Within HSE06, a cadmium atom occupying a magnesium lattice site (CdMg) in MgPt<sub>3</sub> in Cmmm (1/8 substitution) is found to have a substitution energy of 1.35 eV.
Within optPBE-vdW, a hafnium atom occupying a molybdenum lattice site (HfMo) in cubic perovskite BaMoO<sub>3</sub> (1/8 substitution) (remark: doubtful: it includes the strain energy of another functional's geometry) is found to have a substitution energy of -4.56 eV.
An antimony atom occupying a tantalum lattice site (SbTa) (12-fold site) in Ta<sub>3</sub>B<sub>2</sub> in P4/mbm (1/18 substitution) was studied in r2SCAN, where its substitution energy equals 3.23 eV.
Within SevenNet-l3i5 (machine-learned potential), an antimony atom occupying a sulfur lattice site (SbS) (site 1 of 3) in Ta<sub>4</sub>MoS<sub>3</sub>Se<sub>7</sub> in Cm (1/9 substitution) (remark: doubtful: it includes the strain energy of another functional's geometry) is found to have a substitution energy of 1.41 eV.
A sulfur atom occupying an oxygen lattice site (SO) (4-fold site) in CaTiO<sub>3</sub> in Imma (1/24 substitution) was studied in HSE06, where its substitution energy equals 4.34 eV.
Ta substituting for Sc in ScPtGa in Pnma (1 in 8) was studied in HSE06, where its substitution energy equals 1.91 eV.
Within HSE06, a lead atom occupying an indium lattice site (PbIn) (6-fold site) in Ni<sub>2</sub>Ag<sub>2</sub>In<sub>5</sub>Bi in P3m1 (1/15 substitution) is found to have a substitution energy of 0.56 eV.
Ga substituting for Sn in La3Sn4Bi in I4/mcm (1 in 16) was studied in r2SCAN, where its substitution energy equals -0.09 eV.